Simulation summary

r2SCAN run on Ta₄CoBe(221) slab (P4/mcc, no. 124), non-spin-polarized finished: surface energy γ = 2.99 J m⁻²
r2SCAN run on Sc₂Ni₃P₄(103) slab (P4̄m2, no. 115), non-spin-polarized finished: surface energy γ = 1.19 J m⁻²
r2SCAN run on PbMgO₃(011̄2) slab (R3c, no. 161) (remark: may be polar) finished: surface energy γ = 1.48 J m⁻²
r2SCAN run on PmIrSi₂(111) slab (Cmcm, no. 63) finished: surface energy γ = 1.49 J m⁻²
r2SCAN run on Nb3B2 (P4/mbm), (211) surface finished: surface energy γ = 3.13 J m⁻²
r2SCAN run on Zr₂PtAl₃(0001) slab (R3̄m, no. 166) finished: surface energy γ = 1.96 J m⁻²
r2SCAN run on Zr₃O(101̄0) slab (P6₃22, no. 182) finished: surface energy γ = 1.89 J m⁻²
r2SCAN run on Co₂InGe(110) slab (Fm3̄m, no. 225) finished: surface energy γ = 0.88 J m⁻²
r2SCAN run on B20 RhGe(210) slab finished: surface energy γ = 1.39 J m⁻²
r2SCAN+rVV10 run on AlZr₃N₄(310) slab (Pm3̄m, no. 221) finished: surface energy γ = 1.68 J m⁻²
r2SCAN run on Rh(110) slab finished: surface energy γ = 2.66 J m⁻²
r2SCAN run on Ho₃Tl(111) slab (Pm3̄m, no. 221) finished: surface energy γ = 1.02 J m⁻²